* amorphous InGaZnO4, Zn atom (bonded to 3 O; to 4 O without the defect; 1.96 Å from the defect) at an O vacancy (charge 0; the missing O was bonded to 2 In, 1 Ga and 1 Zn; nearest metals In at 1.9 Å, Zn at 2.0 Å, Ga at 2.0 Å, In at 2.1 Å and Zn at 3.3 Å): HSE06 on r2SCAN geometries (remark: such values missed their lab check; a learned potential made the glass) C_Q(⁶⁷Zn) 29.6 MHz